When Au$_{7}$Pd$_{5}$ (#12) is calculated with r2SCAN+rVV10, the magnetization M is 0.00 Bohr magnetons per atom. We ran r²SCAN on a neutral Al vacancy in Ga2AlN3 (Imm2) (Al-rich) and found that its ΔE$_{f}$ is 9.39 eV. When ZrRhP (Pnma) is calculated with r2SCAN+rVV10, the heat of formation is -1.41 eV per atom. When CrSi (#198) is calculated with r²SCAN (remark: the magnetic order is undecided), the magnetization M is 0.30 Bohr magnetons per atom. We ran r²SCAN on MoAl$_{7}$Y$_{24}$O$_{48}$ (#1) (remark: the magnetic order is undecided) and found that its largest site-resolved magnetic moment is 1.14 μ_B, its saturation magnetisation μ_0M_s is 0.03 T and its energy advantage of parallel spin alignment over the best alternative arrangement is 0.0 meV per magnetic atom. When the (0 1 0) surface plane of BeCdSe$_{2}$ (#33) is calculated with r2SCAN+rVV10, the E$_{surf}$ is 0.50 J/m². When the ($\bar{1}$ 1 1) surface plane of Ga$_{3}$ReN$_{20}$O$_{56}$ (#1) is calculated with r2SCAN+rVV10 (remark: perhaps lowered by a distortion), the E$_{surf}$ is 0.49 J/m². When Mo$_{3}$GaIn$_{17}$O$_{36}$ (#1) is calculated with HSE06, the magnetization M is 0.00 Bohr magnetons per atom. We ran r²SCAN on Cu at infinite dilution in FeB-type TiSi and found that its dilute heat of solution of Cu is 0.72 eV, its solution energy of Cu at the solubility limit is 0.84 eV, its Cu impurity relaxation volume Ω$_{rel}$ is 1.2 Å^3 and its ΔH$_{sol}$(saturation) − ΔH$_{sol}$(elemental reference) is 0.12 eV. We ran r²SCAN on PbPd$_{9}$Ti$_{2}$ (#123) and found that its incompressibility is 174 GPa. When CoSi$_{26}$C$_{27}$ (#216) is calculated with r²SCAN, the cell volume per atom is 10.4 A^3/atom. When double perovskite Ba2MgWO6 (Fm-3m) is calculated with r2SCAN+rVV10, the ρ$_{calc}$ is 7.28 g/cm³, the E$_{compound}$ − E$_{competing}$ phases is -63 meV/atom and the crystal binding energy relative to isolated atoms is 6.26 eV per atom. We ran r2SCAN+rVV10 on RbAgSn3 (I4mm) and found that its rigidity modulus is 14 GPa and its E-modulus is 38 GPa. We ran the study of a defect (r2SCAN, against HSE06's band edges) on lithium at the scandium position in Nb$_{3}$Sc$_{11}$O$_{24}$ (#1) and found that its energy of formation of the defect with the Fermi energy at the gap centre, in the growth limit that favours it is 1.08 eV. We ran PBEsol on Ti$_{5}$Si$_{4}$ (#62) and found that its incompressibility is 153 GPa. We ran r²SCAN on Tb$_{5}$Ge$_{3}$C (#12) (spin-unpolarized) (remark: 4f levels left out) and found that its calculated band gap is 0.00 eV. When Cu2GaSe2S (Cc) is calculated with r²SCAN, the rigidity modulus is 27 GPa and the E-modulus is 72 GPa. When C$_{4}$H$_{6}$O$_{3}$ (#14) is calculated with r2SCAN+rVV10, the heat of formation is -0.53 eV per atom. We ran r²SCAN on ordered Mg$_{0.5}$Hg$_{0.5}$Se (#31) and found that its heat of formation is -0.85 eV per atom. When Lu4Zr3O12 (P-1) is calculated with r²SCAN, the cell volume per atom is 12.7 A^3/atom. When MnTa (#221) is calculated with r²SCAN, the heat of formation is -0.13 eV per atom. When CoHoGe (#62) is calculated with r²SCAN, the average energy of a set of vacancies is 1.81 eV. We ran r²SCAN on the (11-2) surface of Ta11PdSi24 (C2) and found that its E$_{surf}$ is 1.92 J/m². We ran r²SCAN on a neutral vacancy on the iron sublattice in GaIrFe$_{2}$ (#216) and found that its total magnetic moment difference (cell with one vacancy minus perfect cell) is -1.89 μ_B.